Compound, Space group, Theory, Intrinsic S at room temperature [μV K⁻¹], Intrinsic S at 600 K [μV K⁻¹], Intrinsic S at 900 K [μV K⁻¹]
monoclinic ZnInGeAs3, No. 8, HSE06 with spin–orbit coupling, -274, -160, -125